DFT results

According to PBEsol+SOC, the (100) surface of Fe3RhPd2 (space group Cmmm) (3.8 Å film) has an E_surf of 2.2 J/m2. According to WC, the (001) face of SnZr₂ (space group I4/mmm) (14.3 Å thin film) (remark: doubtful: it includes the strain energy of another functional's geometry) has an E_surf of 2.5 J/m2. According to GGA-PBEsol, the (010) surface of Cs2AgCl7 (space group I4/mmm) (11.3 Å film) has an E_surf of 0.1 J/m2. At the HSE03+SOC level, the (110) face of O₅RuW (space group Pmma) (6.7 Å thin film) (remark: doubtful: it includes the strain energy of another functional's geometry) shows an E_surf of 1.5 J/m2. According to HSE, the (100) face of Zn₃Zr₂ (space group Fdd2) (9.3 Å thin film) (remark: doubtful: it includes the strain energy of another functional's geometry) has an E_surf of 1.8 J/m2. At the HSE level, the (100) face of AlLa₂Ru₂ (space group Immm) (4.0 Å thin film) (remark: doubtful: it includes the strain energy of another functional's geometry) shows an E_surf of 1.0 J/m2. According to HSE, the (100) face of As₅ScY₄ (space group I4/m) (9.0 Å thin film) (remark: doubtful: it includes the strain energy of another functional's geometry) has an E_surf of 1.0 J/m2. According to N12, the (001) face of Hf₅Ru₆Sn (space group Immm) (6.8 Å thin film) (remark: doubtful: it includes the strain energy of another functional's geometry) has an E_surf of 2.8 J/m2. According to SevenNet-0 (machine-learned potential), the (001) face of NbNiO₄ (space group C2/m) (12.2 Å thin film) has an E_surf of 0.7 J/m2. At the rev-vdW-DF2 level, the (100) face of BiGePt₂ (space group Pbcm) (7.8 Å thin film) (remark: doubtful: it includes the strain energy of another functional's geometry) shows an E_surf of 0.6 J/m2. According to HISS+SOC, the (112̄0) face of Cu₂Ga₂MgSc (space group P3̄m1) (6.4 Å thin film) (remark: doubtful: it includes the strain energy of another functional's geometry) has an E_surf of 1.5 J/m2. At the r²SCAN level, the (110) surface of Ti2W (space group I4/mmm) (13.5 Å film) shows an E_surf of 2.3 J/m2. At the MS0 level, the (10-10) surface of Nb2IrAl3 (space group P63/mmc) (8.9 Å film) (remark: doubtful: it includes the strain energy of another functional's geometry) shows an E_surf of 1.9 J/m2. At the r²SCAN level, the (112̄0) face of Al₆Au₃Co (space group P3m1) (8.5 Å thin film) shows an E_surf of 1.2 J/m2. According to HSE, the (11-20) surface of Cd2Hg2STe3 (space group R3m) (4.5 Å film) (remark: doubtful: it includes the strain energy of another functional's geometry) has an E_surf of 0.1 J/m2. At the PET-OMAD-S (machine-learned potential) level, the (10-10) surface of TaIrRh (space group P63/mmc) (15.2 Å film) shows an E_surf of 2.6 J/m2. According to GGA-PBEsol, the (110) face of IrRh₄ (space group I4/m) (8.5 Å thin film) has an E_surf of 3.0 J/m2. At the EAM (force field) level, the (100) face of D022 MoNi₃ (5.3 Å thin film) shows an E_surf of 1.8 J/m2. At the HSE level, the (110) surface of ZrO2 (space group Pca21) (3.6 Å film) shows an E_surf of 1.1 J/m2. As measured, ZrO2 (amorphous) has a mean surface energy of 0.7 J/m² (surface enthalpy, derived from experimental data). At the HSE level, the (100) surface of TiTaMo4 (space group Cmmm) (4.4 Å film) (remark: doubtful: it includes the strain energy of another functional's geometry) shows an E_surf of 3.0 J/m2. According to r²SCAN, the (112̄0) face of BiPTi₂ (space group P6₃/mmc) (3.6 Å thin film) has an E_surf of 1.0 J/m2. At the GGA-PBEsol level, the (100) surface of CaCu2As2 (space group P4/nmm) (4.1 Å film) shows an E_surf of 0.8 J/m2. According to HSE, the (110) surface of FeCo4Pt5 (space group Pmmm) (8.6 Å film) (remark: doubtful: it includes the strain energy of another functional's geometry) has an E_surf of 1.6 J/m2. According to LDA, the (110) face of AsN₂S₂Y₆ (space group C2/m) (10.6 Å thin film) (remark: doubtful: it includes the strain energy of another functional's geometry) has an E_surf of 1.3 J/m2.